First-principles data

Formula  Symmetry  Case  Theory  Remark  Result
tantalum nitride  P-6m2, hexagonal  Be diffusion by exchange with a vacancy, substitutional on the N site, paired with V_N  r²SCAN  not checked against measurements; may not be converged with the cell's size  solute–vacancy binding enthalpy at 0 K (positive when the pair is bound) 0.83 eV
titanium aluminide  P4/mmm, tetragonal  free-standing [100] nanowire (d = 0.56 nm), indices of the four-atom cell, 6 atoms per repeat, Al3Ti3  PBEsol on rescaled r²SCAN geometries  functionals differ widely on its moments  largest local magnetic moment on any atom 0.48 μB; minimum local magnetic moment (negative if antiparallel to the largest) -0.02 μB; net total of the atom-resolved magnetic moments (6-atom cell) 1.03 μB
conversion of adsorbed N2H4 to adsorbed NH2NH plus adsorbed hydrogen on Ru(0001) covered beforehand by 2.9 TMM per nm²  -  1.02 nm² cell, tmm: trimethylenemethane  harmonic transition-state theory on optB88-vdW//rev-vdW-DF2  the same calculation in rev-vdW-DF2 missed its lab check on clean surfaces' barriers; any barrier to entering the layer is left out  log10 of the reactive sticking coefficient at 300 °C, neglecting site blocking by the layer -4.2
monoclinic zirconium dioxide  P21/c, monoclinic  substitutional Nb impurity at the Zr site adjacent to a substitutional C impurity at the O site (Nb_Zr–C_O), charge state -2, total spin 1/2, O site with CN = 4 (avg. O–Zr 2.21 Å), point group ≈ C1  PBEsol on HSE06 geometries  -  N↑ − N↓ summed over all C atoms 0.01 electrons; N↑ − N↓ summed over all Nb atoms 0.54 electrons; N↑ − N↓ summed over all O atoms 0.21 electrons; N↑ − N↓ summed over all Zr atoms 0.23 electrons
clean InN(0001)-(2×2) surface with In adatoms  -  neutral P atom on N's site, A = 1.30 nm² per surface cell  rev-vdW-DF2//r²SCAN+rVV10  r2SCAN+rVV10 missed its lab check; includes a rearrangement of the surface  layer-6-to-layer-4 segregation energy, negative values favour segregation -0.22 eV
hexagonal gallium nitride  -  substitutional Cu impurity at the Ga site (Cu_Ga), q = -1, spin S = 1/2  PBEsol (partly with r²SCAN force constants) + T-matrix  not checked against measurements; the defect's scattering is probably a little low; a charged defect's resonance can depend on the cell's size; leaves out scattering by the defect's spin or reorientation; sensitive to a small gap between the defect's levels  lowest phonon scattering resonance frequency (sharp or broad) from phase-shift analysis 1.7 THz
an O vacancy near the interface of SiO2 on Si0.5Ge0.5(001) strained to Si  -  2.0 Å into the amorphous SiO2 from interface 1, total charge 0, reaction: Si-Si + HF → Si-F + H-Si  r²SCAN+rVV10  one path at one site in one model; an end point may not be fully relaxed; more than one step, with one saddle converged; not checked against measurements  forward reaction barrier 1.07 eV
α-cristobalite SiO2(101) with 4.9 single silanols per nm²  -  reaction O-Ni(C5H5)* + H2O → O-Ni(OH)* + CpH (co-reactant's ligand exchange; following O-H* + NiCp2 → O-Ni(C5H5)* + CpH; the grafted Ni is bonded to one O of the surface), 1.63 nm² cell  transition-state theory on ωB97M-V//r²SCAN+rVV10  r2SCAN+rVV10 missed its lab check on barriers; a higher saddle may lie on the way  log k (base 10, s⁻¹) referenced to the adsorbed state, T = 300 °C 1.3; log k (base 10, s⁻¹) referenced to the adsorbed state, T = 400 °C 3.0
decomposition Al(N(CH3)2)3(a) → Al(N(CH3)2)2(a) + N(CH3)2(a) on pre-covered Al/Sc-terminated Al3Sc(111), 5.4 I nm⁻²  -  in-plane cell area 2.03 nm²  optB88-vdW//rev-vdW-DF2  the same calculation in rev-vdW-DF2 missed its lab check on clean surfaces' barriers; it binds differently on the clean surface  ΔETS relative to the clean surface (gas-phase reference for both) 1.55 eV
monoclinic hafnia  -  substitutional Ti impurity at the Hf site adjacent to a substitutional S impurity at the O site (Ti_Hf–S_O), charge +1, spin 1/2, on the O site with 3 Hf at a mean 2.08 Å, about C1 symmetry, nucleus: O with 2 Hf at 2.06 to 2.09 Å, 1 Ti at 2.19 Å and 1 S at 2.27 Å, 2.27 Å from the atom with the most spin  PBEsol on HSE06 geometries  this charge is never the stable one  isotropic hyperfine interaction with the oxygen-17 nucleus -42.1 MHz; ¹⁷O anisotropic HFCC A_aniso (A∥ = A_iso + 2A_aniso) -44.6 MHz; nuclear quadrupole coupling constant of ¹⁷O -3.51 MHz; N↑ − N↓ in the atom's Voronoi cell 0.281 electrons
short-circuited stack of SrO-ended SrRuO3(001) bottom electrode, tetragonal P4mm PbTiO3 (001) film and SrO-ended SrVO3(001) top electrode  -  17 cation planes thick, ending in TiO2, cubic perovskite SrRuO3 and cubic perovskite SrVO3 strained to fit the film, abrupt single-domain model, polarized away from the top interface, reached by spontaneous reversal from the opposite polarity, at the interface that the polarization points toward  r²SCAN+rVV10  not checked against measurements; the film reconstructed here  Ti(film)–O(electrode) contacts per unit interface area 6.6 per nm²; minimum d(Ti–O) across the interface (film Ti, electrode O) 1.81 Å; average Ti(film)–O(electrode) bond length 1.81 Å; O(film)–Sr(electrode) contacts per unit interface area 26.6 per nm²; minimum d(O–Sr) across the interface (film O, electrode Sr) 2.96 Å; average O(film)–Sr(electrode) bond length 2.96 Å
tantalum disilicide  P6222, hexagonal  free-standing (10-11) nanofilm (thickness 0.43 nm), 11-layer slab, Si-terminated on both sides, outermost Si–Si interlayer spacing 0.67 Å before relaxation  r²SCAN  this method missed its lab check on elements' work functions; magnetic here, unlike the bulk, perhaps spuriously  work function Φ 4.98 eV
a free-standing (-111) film of 6 cation layers cut from monoclinic (P21/c) Hf0.5Zr0.5O2  -  Hf and Zr in alternate planes, bare, doped with 1 Mg for Hf and 1 O vacancy per 44 Å² cell, dopants in the second cation layer  r²SCAN+rVV10  not checked against measurements; includes a move of the O vacancy to the surface; the k-mesh can miss a band edge  ionization energy (IE) on the side nearer the dopant atoms 6.11 eV; ionization energy (IE) on the side opposite the dopants 6.83 eV; surface electron affinity on the side of the slab closer to the dopants 2.22 eV; electron affinity χ on the far side of the film 2.94 eV; calculated band gap (counting any surface states) 3.89 eV
incoming N atom adsorbed on Rh(111) with 3.0 CH2CHCH2 per nm² already on the surface  -  in-plane cell area 1.01 nm²  r²SCAN+rVV10//rev-vdW-DF2  the same calculation in rev-vdW-DF2 missed its lab check on clean surfaces; the slab's lower magnetic state isn't used  ΔEf [NH3(g)/H2(g) reference] 0.39 eV; shift in adsorption energy vs. the clean surface (positive if weaker) 0.04 eV
Si-N bond breaking in silicon nitride (modeled by the cluster Si(NH2)2(OH)-N(SiH3)2) by an aqueous etchant of HF plus H3PO4  -  reactants plus 3 explicit H2O, preformed etchant complex conc. 1 M, associative mechanism  ωB97M-V/SMD//B3LYP-D4  this method missed its lab check; probably overstates the barrier, as another protonated group would leave first; ωB97M-V's Si-N barriers are far below those from measured etch rates  gas-phase electronic contribution to ΔG‡ at 25 °C 63.7 kJ mol⁻¹; implicit solvation contribution to the free energy barrier at 25 °C -3.0 kJ mol⁻¹; zero-point energy contribution to the Gibbs free energy of activation at 25 °C -14.0 kJ mol⁻¹; finite-temperature enthalpy correction to the Gibbs free energy barrier (without ZPVE) at 25 °C 0.8 kJ mol⁻¹; activation entropy term −TΔS‡ at 25 °C -2.1 kJ mol⁻¹
hydrolytic cleavage of the titanium–oxygen bond of the TiO2 model compound Ti(OH)3-OTi(OH)3 by H3O⁺ in aqueous acid  -  extra explicit H2O: 3, etchant: 1 mol/L, reaction type: hydrolysis  ωB97M-V/C-PCM//B3LYP-D4  this method missed its lab check; includes the metal's uptake of water; the metal may hold too few waters; forms with a further bridge, which can be much lower, were left out  Gibbs free energy of association of the separated reactants into the reactant complex at 25 °C -29.3 kJ mol⁻¹; free energy barrier to Ti–O bond breaking measured from the isolated reactants at 25 °C 19.6 kJ mol⁻¹; ΔG of the product complex vs. separated reactants (25 °C) -7.4 kJ mol⁻¹
tetragonal PTO  -  interstitial Pt (Pt_i)  r²SCAN  -  shortest Pt–O bond length, q = +2 2.01 Å
interstitial O near the interface of amorphous HfO2 on amorphous InGa3Zn2O8  -  0.1 Å into the amorphous HfO2 from interface 2, bonded to 1 In + 2 O at charge +2, bonded to 2 Ga + 1 In + 1 Zn at charge -2  HSE06  one site in one model; the defect moves or rebonds away from this site  net spin magnetic moment in charge state -1 1 μB; d_min of the O atom (bond to Ga, q = -1) 1.904 Å; q_IAO(O), charge state -1 -0.88 e; largest local magnetic moment by Hirshfeld analysis, on O, charge state -1 0.55 μB
H elimination from adsorbed Rh(CH2CHCH2)(CO)2 to adsorbed Rh(CH2CCH2)(CO)2 on Si-terminated RhSi(011) (MnP-type, lattice axes b < a < c) carrying 7.6 I/nm²  -  in-plane cell area 1.58 nm²  harmonic transition-state theory on RPBE//rev-vdW-DF2  may be too fast, as any rise to the separated fragments isn't counted  log10 of the reactive sticking coefficient at 300 °C, neglecting site blocking by the layer -34.6
aluminium fluoride  -  primary knock-on aluminum atom, α-AlF3 structure, bonded to 6 F, 176-atom supercell at 0 K, recoil about 3° from [0001] and 52° from the nearest bond direction, passing 1.4 Å from the F atom 1.1 Å ahead, single trajectory at a 9.09 eV recoil  RPBE on r²SCAN geometries  not checked against measurements  E_stored (relaxed defect configuration) 4.81 eV
amorphous In-Ga-Zn-O (In:Ga:Zn = 1:1:2)  -  O atom (bonded to 2 In, 1 Ga and 1 Zn; to 2 In and 1 Ga without the defect; 3.66 Å from the defect) at an O vacancy holding one H (charge -1; as H on metal; the missing O was bonded to 1 In and 3 Zn; nearest metals Zn at 1.7 Å, In at 1.8 Å, Zn at 2.2 Å, Zn at 2.5 Å and Zn at 3.5 Å)  HSE06 on r²SCAN geometries  such values missed their lab check; a learned potential made the glass; it may ionize in a larger cell; metals trap two of the electrons, and in HSE06 such forms are almost never as stable as charge +1  nuclear quadrupole coupling constant C_Q of ¹⁷O 4.91 MHz
4H-silicon carbide  -  substitutional S impurity at the C site adjacent to a substitutional O impurity at the C site (S_C–O_C), global-minimum configuration found for each charge state  DD-r²SCAN  not checked against measurements  relaxation volume for q = +2, EF at the VBM 10.5 Å3; relaxation volume for q = +2, EF at the CBM 11.4 Å3; formation energy shift per percent of tensile biaxial (001) strain, q = +2, at EF = EV -341 meV/%; strain derivative of the defect formation energy for uniaxial stress along [100] (tensile strain positive), charge state +2, EF at the VBM, minimum over defect orientations -273 meV/%; strain coefficient of the formation energy (tension positive) for uniaxial loading along [100] with free lateral relaxation, most positive over orientations, charge +2, Fermi level at EV -46 meV/%
decomposition of surface-bound MoO2Br2 to surface-bound MoO2Br and Br on Mo(110) with 10.7 coadsorbed CO per nm²  -  in-plane cell area 1.12 nm²  r²SCAN+rVV10//rev-vdW-DF2  the same calculation in rev-vdW-DF2 missed its lab check on clean surfaces' barriers; the saddle has no imaginary mode on a rigid slab; any barrier to entering the layer is left out  TS energy vs. gas-phase reactant -1.45 eV
Ni2Al3  P-3m1, trigonal  interstitial B diffusion, direction of highest diffusivity, parallel to the (001) plane, at equilibrium B replaces one Ni and pushes it off its site  r²SCAN+rVV10 + harmonic transition-state theory on rescaled r²SCAN geometries and vibrations  not checked against measurements; the lowest interstitial has a host atom off its site, which may take a high barrier to reach; in the undisturbed crystal it would dissolve less, bind to vacancies more strongly and perhaps move faster; reaching this path from the most stable site may cost more  base-10 logarithm of the diffusivity D (m²/s) at 100 °C -19.4; base-10 logarithm of the diffusivity D (m²/s) at 400 °C -13.9; base-10 logarithm of the diffusivity D (m²/s) at 800 °C -11.3; diffusion Ea (local Arrhenius slope, 400 °C) 0.92 eV; log10 D0 (D0 in m²/s, T = 400 °C) -7.0
(-111) HfF4  -  reaction Hf(C2H5)* + F* + Zn(C2H5)2(g) → Hf(C2H5)2* + ZnF(C2H5)(g) at a top Hf atom (originally bonded to 6 F), surface area of 1.78 nm² per cell  RPBE//r²SCAN+rVV10  not checked against measurements  reaction energy of the ligand's uptake 1.35 eV
fourth intermediate in the aqueous cleavage of the Ge-O bond of GeF3-OSiH3 (a cluster model of SiGe's oxide) by acid hydrolysis with H3O⁺  -  3 further explicit waters, etchant at 1 mol/L, associative path; at this point: adduct  B3LYP-D4/C-PCM  -  distance between the central Ge and the leaving O 1.987 Å
abstraction reaction TiBr4 + GeH3 → TiBr3 + GeH3Br in the gas phase  -  -  ωB97X-D3(BJ)  -  molar reaction entropy ΔrS at T = 298 K and p = 1 bar 20.8 J/(mol K); ΔZPE of reaction 7.0 kJ mol⁻¹
Al(CH3)2Cl* → Al(CH3)2* + Cl* on a NiAl(110) slab (Al/Ni-terminated) with a preadsorbed Cl coverage of 7.5 nm⁻²  -  in-plane cell area 0.94 nm²  harmonic transition-state theory on rev-vdW-DF2  this method missed its lab check on clean surfaces' barriers; no saddle was found on the path; may be too fast, as any rise to the separated fragments isn't counted  log10 of the reactive sticking coefficient at 300 °C, neglecting site blocking by the layer -11.5
amorphous In-Ga-Zn oxide (In:Ga:Zn = 2:1:3)  -  O atom (neighbours Ga at 1.86 Å (which has 4 O), Zn at 2.10 Å (4 O), Zn at 2.19 Å (4 O), In at 2.19 Å (5 O); 2.37 Å from the defect) at an O vacancy (charge 0; the missing O was bonded to 2 In, 1 Ga and 1 Zn; nearest metals In at 1.9 Å, In at 2.2 Å, Ga at 2.4 Å, Zn at 3.0 Å and Zn at 3.4 Å), 1 eV broadening, energy scale calibrated to ZnO's measured peak  r²SCAN with half a core hole  such values missed their lab check; a learned potential made the glass; includes a lasting rearrangement of the glass  O K-edge onset energy (σ = 0.25 Mb) 531.29 eV; spectral centroid Ec of the oxygen K-edge absorption in the range 528 to 548 eV 538.58 eV; energy position of peak 1 of 3 in the O K-edge X-ray absorption near-edge structure 534.9 eV; O K-edge photoabsorption peak location (no. 2 of 3) 539.6 eV; position of the 3rd of 3 oxygen K-edge X-ray absorption peaks 545.6 eV
bare Ir(111)  -  C atom (in a molecule with no bond to the surface; bonded to H, N and 2 C; one of 2 alike) of intact adsorbed SiH3(NiPr2), coverage 0.98 per nm²  r²SCAN ΔSCF on r²SCAN+rVV10 geometries  its lab check passed, but had no case like this; at best metastable, as a reacted form is lower  C 1s core-level binding energy (CLBE, Fermi-level reference, aligned to one measured peak) 284.61 eV
a Si vacancy with added H near the interface of Si3N4 on Si(001)  -  3.8 Å into the Si from interface 1  HISS  one site in one model; includes a wider rearrangement of the stack; the passivant doesn't stay bonded at the defect; its rebonding leaves an atom further out short of a bond; not checked against measurements  H binding energy at fixed charge state q = +2 (free-atom reference, positive = bound) 2.90 eV; H detachment energy to a free atom (electron chemical potential at the Si valence band top, positive if bound) 2.90 eV
bilayer of GaSe-type Ga2SSe (Se-Ga-Ga-S from the bottom) on SnS2 with its upper layer shifted 5/6 of the cell's long diagonal from AbC CaaC stacking  -  A/B/C positions listed from the lowest plane, anions capitalized, commensurate cell from straining to a common lattice, AbC AbbA is at 1/3  r²SCAN+rVV10  not checked against measurements  energy relative to AbC AbbA stacking 41.36 meV per unit cell; distance from the top atomic plane of the lower layer to the bottom atomic plane of the upper layer 3.574 Å; Δφ (electrostatic potential in vacuum, above minus below) -195.5 mV